| Formula | Symmetry | Theory | Energy difference ΔE with respect to the Pban phase [meV atom⁻¹] |
|---|---|---|---|
| ordered Hf0.5Zr0.5O2 | Cmmm | DFT (PBE) | -11.37 |